Simulation summary

| crystal | symmetry | case | method | remark | result |
|---|---|---|---|---|---|
| AlZn2Ba | R3m | (11-20)-oriented surface, 8.7 Å thin film | HSE06 | doubtful | density of states N(E) averaged over approximately EF ± 0.2 eV 0.309 states/eV per atom |
| InAu2Lu2 | P4/mbm | - | r2SCAN+SOC | doubtful | density of states N(E) averaged over approximately EF ± 0.2 eV 0.523 states/eV per atom |
| GaHf2N | P63/mmc | (10-10)-oriented surface, 8.3 Å thin film | rev-vdW-DF2 | - | density of states N(E) averaged over approximately EF ± 0.2 eV 0.530 states/eV per atom |
| AlZnZr2 | I4/mmm | - | LDA | - | density of states N(E) averaged over approximately EF ± 0.2 eV 0.767 states/eV per atom; avg. Fermi velocity vF 3.900 10⁵ m/s |
| Sn4Au5 | I4/m | - | optB88-vdW | - | density of states N(E) averaged over approximately EF ± 0.2 eV 0.420 states/eV per atom |
| TaFeTe3 | P21/m | sheet, 2 ML | rev-vdW-DF2 | - | density of states N(E) averaged over approximately EF ± 0.2 eV 0.436 states/eV per atom; largest on-site spin moment 2.017 μB |
| In2Te | C2/m | (010) surface, 10.9 Å film | HSE06 | - | density of states N(E) averaged over approximately EF ± 0.2 eV 0.283 states/eV per atom |
| Ni3Pt4Ta2 | - | (001) film, approximately 8 Å thick, indexed in the ordered unit cell, with Cu on the outermost Ni sites | v2-sregTM | - | density of states N(E) averaged over approximately EF ± 0.2 eV 0.796 states/eV per atom |
| GaCu2Ca2 | C2/c | (010)-oriented surface, 5.6 Å thin film | r2SCAN | - | density of states N(E) averaged over approximately EF ± 0.2 eV 0.640 states/eV per atom |
| Ba2Ag6In | P-3m1 | (10-10) surface, 10.9 Å film | r2SCAN | - | density of states N(E) averaged over approximately EF ± 0.2 eV 0.390 states/eV per atom |
| AgAl3 | Pmmn | (001) surface, 11.1 Å film | PBEsol | doubtful | density of states N(E) averaged over approximately EF ± 0.2 eV 0.346 states/eV per atom |
| Ti2Sn | Pnma | (001) surface, 17.1 Å film | r2SCAN | - | density of states N(E) averaged over approximately EF ± 0.2 eV 1.044 states/eV per atom |
| Sn2Pd8Pt | - | (001) film, approximately 12 Å thick, indexed in the ordered unit cell, with Ni on the outermost Pd sites | HSE06 | - | density of states N(E) averaged over approximately EF ± 0.2 eV 0.395 states/eV per atom; spin polarization near the Fermi level -3.21 %; largest on-site spin moment 1.232 μB |
| AlPt2ScCa | I-4m2 | (100)-oriented surface, 8.3 Å thin film | HSEsol | - | density of states N(E) averaged over approximately EF ± 0.2 eV 0.463 states/eV per atom |
| WRu3 | I4/mmm | (100) surface, 3.8 Å film | HSE12 | - | density of states N(E) averaged over approximately EF ± 0.2 eV 0.582 states/eV per atom |
| TiNi | Pnma | (100)-oriented surface, 10.2 Å thin film | LDA | - | density of states N(E) averaged over approximately EF ± 0.2 eV 1.144 states/eV per atom |
| InPtTh | P-62m | (10-10)-oriented surface, 6.5 Å thin film | r2SCAN | - | density of states N(E) averaged over approximately EF ± 0.2 eV 1.139 states/eV per atom |
| Pt3Ir | Pm-3m | - | r2SCAN+D3(BJ) | - | density of states N(E) averaged over approximately EF ± 0.2 eV 1.373 states/eV per atom; avg. Fermi velocity vF 4.031 10⁵ m/s |
| Al2NiPd3Zr2 | P3m1 | (11-20)-oriented surface, 4.2 Å thin film | HISS | - | density of states N(E) averaged over approximately EF ± 0.2 eV 0.514 states/eV per atom |
| Ag4Au | I4/mmm | (101)-oriented surface, 8.5 Å thin film | PBEsol | - | density of states N(E) averaged over approximately EF ± 0.2 eV 0.307 states/eV per atom |
| Al2Ti6C | Fm-3m | (111)-oriented surface, 4.7 Å thin film | PBEsol+SOC | - | density of states N(E) averaged over approximately EF ± 0.2 eV 1.248 states/eV per atom; largest on-site spin moment 0.588 μB; max. abs. orbital moment on a single atom 0.010 μB |
| PdK4As2 | R-3m | (11-20)-oriented surface, 8.3 Å thin film | r2SCAN | - | density of states N(E) averaged over approximately EF ± 0.2 eV 0.866 states/eV per atom |
| ZnCuMg4 | I422 | (100)-oriented surface, 13.1 Å thin film | HSE12s | - | density of states N(E) averaged over approximately EF ± 0.2 eV 0.374 states/eV per atom |
| Al2AuZr2 | P4/mbm | - | PBEsol | - | density of states N(E) averaged over approximately EF ± 0.2 eV 0.365 states/eV per atom; GH 82.67 GPa; E_Hill 203.8 GPa; single-crystal elastic constant C11 223.2 GPa; single-crystal elastic constant C12 97.32 GPa; single-crystal elastic constant C13 81.11 GPa |
| AgW7 | Cmmm | (100)-oriented surface, 7.9 Å thin film | r2SCAN | - | density of states N(E) averaged over approximately EF ± 0.2 eV 0.703 states/eV per atom |
| Ni6Sc2Si | P-3m1 | (0001)-oriented surface, 10.6 Å thin film | PBEsol | - | density of states N(E) averaged over approximately EF ± 0.2 eV 0.461 states/eV per atom |
| Mo2SiGe3 | Cm | (010)-oriented surface, 4.9 Å thin film | HSE06 | - | density of states N(E) averaged over approximately EF ± 0.2 eV 0.350 states/eV per atom |
| Cu5Ag2 | I4/mmm | (100)-oriented surface, 5.5 Å thin film | r2SCAN | - | density of states N(E) averaged over approximately EF ± 0.2 eV 0.314 states/eV per atom |
| K2NaCdF6 | I4/m | (100) surface, 12.0 Å film | HISS | doubtful: the average over energy may be far from the value at the Fermi level itself, and can even change the other way | density of states N(E) averaged over approximately EF ± 0.2 eV 0.798 states/eV per atom |
| HfTi2O | Cmmm | (100) surface, 11.4 Å film | HSEsol+SOC | - | density of states N(E) averaged over approximately EF ± 0.2 eV 0.489 states/eV per atom |
| NiSe2 | I41/amd | (110)-oriented surface, 9.7 Å thin film | r2SCAN | - | density of states N(E) averaged over approximately EF ± 0.2 eV 0.531 states/eV per atom |
| Co2Si3 | P-3m1 | - | LDA | - | density of states N(E) averaged over approximately EF ± 0.2 eV 0.312 states/eV per atom |